First-principles data

Al2B5N4P3 [R3m] | SOGGA | density of states within about 0.4 eV of the Fermi energy 0.113 states/eV per atom